| crystal | space group | method | result |
|---|---|---|---|
| CsNO | Amm2 | r2SCAN+D4 | N(E) within ~0.2 eV of EF 1.384 states/eV per atom; average Fermi velocity 1.774 10⁵ m/s |
| SnBiSbSe4 | I-4m2 | LDA | computed band gap Eg 0.00 eV |